DFT (r2SCAN) predicts that Sc2PtAl4Ge2 in I4/mmm, #139 has a volume of 17.9 Å³ per atom.
DFT-PBEsol predicts that NiCu5 in Cmmm (at 2.5 GPa) has a volume of 11.0 Å³ per atom.